DFT results

Within r2SCAN+rVV10, PbFCl-type lanthanum fluoride selenide(001) is found to have a surface energy per unit area of 0.61 J m-2.